First-principles data

LAK on r2SCAN geometries gives an O atom (bonded to 1 In, 1 Ga and 1 Zn; 3.41 Å from the defect) at interstitial H (charge -1; as a hydroxyl; nearest metals Zn at 2.3 Å, Zn at 2.5 Å, Zn at 2.6 Å, In at 2.7 Å and Ga at 3.3 Å) in amorphous InGaZnO₄ (a-InGaZnO₄) (remark: such values missed their lab check; a learned potential made the glass; it may ionize in a larger cell; metals trap two of the electrons, and in HSE06 such forms are almost never as stable as charge +1) a quadrupole coupling C_Q of ¹⁷O of 4.27 MHz.